Boltzmann transport with scattering in proportion to the density of states (r2SCAN's bands fitted to HSE06's, with spin-orbit coupling) gives BiCdO3 [R3] (temperature: 900, bands: hse06, doping: 19) a thermopower at n = 10¹⁹ cm⁻³ and T = 900 K with a scattering rate proportional to the density of states of -453 μV K⁻¹ and a Seebeck coefficient at 900 K and a hole concentration of 10¹⁹ cm⁻³ (scattering rate proportional to the DOS) of 721 μV K⁻¹.
DFT (r2SCAN) predicts that Ca3Ni4As4 [Immm] has a density ρ of 5.95 g/cm^3, a formation energy ΔEcp relative to the most competing phases of 63 meV atom⁻¹, an energy of cohesion of 4.07 eV/atom and a density of states at the Fermi level of 0.54 per eV per atom.
DFT (r2SCAN) gives the (31-2) surface of ZrTi4C5 [C2/m] a work function φ of 4.42 eV.
r2SCAN+rVV10 gives BaCdSbF [P4/nmm] a highest AO figure of merit for longitudinal acoustic waves of 33.36 10⁻¹⁵ s³/kg, a pressure derivative of the average refractive index (dn/dP) of 1.28 10⁻³ per GPa and a largest stress-optical coefficient of 28.03 per TPa.
DFT (r2SCAN) gives the (010) surface of YAlTe3 [Ama2] a VBM depth below vacuum of 5.74 eV.
DFT (r2SCAN) gives the (10-14) surface of VFe4Co [P3m1] a surface energy per unit area of 2.78 J/m2.
DFT (r2SCAN) gives the (0001) KIr2O6 surface [P-31m] a work function φ of 3.82 eV.
DFT (r2SCAN) predicts that Hf5Sn3C [P63/mcm] has a volume per atom of 19.4 Å3/atom.
Boltzmann equation in r2SCAN+U predicts that crednerite CuMnO2 has a κC/(κP + κC) at room temperature (r2SCAN+U phonon BTE) of 0.56 % and a mode-averaged phonon linewidth normalized by frequency at room temperature in r2SCAN with a Hubbard U correction of 1.9 %.
r2SCAN, with independent particles gives Fe6CoGe [R-3m] a film extinction coefficient at 248 nm of 2.19 and a thin-film refractive index (n) at λ = 248 nm of 1.45.
linear response in r2SCAN gives CsCl-type ruthenium aluminide an electron-phonon coupling constant of 0.38.
rev-vdW-DF2 predicts that Th2SI2 [R-3m] has a magnetic moment per atom of 0.00 μ_B/atom.
HSE06, on the structure from r2SCAN+U+rVV10, of the electrons alone, at long wavelengths gives Ca2TiWO6 [P21/c] a birefringence Δn of 0.150 and a refractive index (RI) of 2.820.
hybrid DFT (HSE06) gives sulvanite copper niobium sulfide a calculated bandgap of 2.63 eV.
r2SCAN+rVV10 predicts that RbCdInAs2 [P3m1] (spin polarization neglected) has a ΔEf of -0.49 eV/atom.
rev-vdW-DF2 gives FeTa3S6 [P6322] a ΔEf of -1.10 eV/atom.